Computed values

r²SCAN+rVV10 gives a neutral vacant Mo site (VMo) in HfTiMoNi [F$\bar{4}$3m] (pure-element reservoirs, 32-atom supercell) a formation enthalpy of 0.81 eV. r2SCAN gives a neutral vacant Cu site (VCu) in CuIn$_2$Sn$_2$ [C2/c] (supercell of 30 atoms) a density of states within about 0.4 eV of the Fermi energy of 0.412 states/eV per atom. LAK gives the (010) face of Mg$_3$SeTe$_2$ [Cc] (20.0 Å thick) a theoretical energy band gap of 3.21 eV. r2SCAN gives the (110) face of BaCaZn [I4mm] (13.6 Å thick) a mean nearest-neighbor separation of 3.202 Å, a film thickness t from the outermost nuclear positions of 11.66 Å and a closest atom–atom distance of 3.039 Å. PBEsol gives Mg$_2$Ag$_4$SnGeSe$_8$ [C2] an enthalpy of formation of -0.43 eV per atom. r2SCAN predicts that In at the Ga position (InGa) in LaPd$_2$Ga [R$\bar{3}$m] (substituted fraction x = 1/8) has a density of states within about 0.4 eV of the Fermi energy of 0.526 states/eV per atom. HISS predicts that Ti substituting for Fe in LiLa2FeO6 [R-3] (1 in 4) (remark: not the ground state) has a theoretical widest band gap in the vicinity of the Fermi level of 2.369 eV, a theoretical HOMO-LUMO energy gap ΔE$_{HL}$ of 0.375 eV and a maximum local spin moment of 2.836 μB. PBEsol predicts that Au at the Rh position (AuRh) in Mg$_3$YRhNi$_7$ [R3m] (substituted fraction x = 1/4) has an energy of substitution of -0.09 eV.